Computed values

Within DFT (PBEsol), SrCa3Au4P4 (space group C2/m) is found to have a bulk modulus B0 of 76 GPa.

Within PET-OMAD-S (machine-learned potential), ordered Au5Sn0.5Ge0.5 (space group No. 2) is found to have a bulk modulus B0 of 132 GPa.